freestanding (101)-oriented tetragonal HfO$_2$ (P42/nmc) thin film with a thickness of 6 cation layers, indexed on a 3.6 × 3.6 × 5.2 Å cell, bare, doped with 1 Ti for Hf per 45 Å² cell, dopants in the second cation layer
functional: r2SCAN+rVV10
remark: not checked against measurements; the doped film is only metastable; the k-mesh can miss a band edge
ionisation energy (face near the dopants): 7.15 eV
ionisation energy (far face): 7.14 eV
electron affinity (face near the dopants): 3.81 eV
electron affinity (far face): 3.81 eV
calculated band gap (counting any surface states): 3.3 eV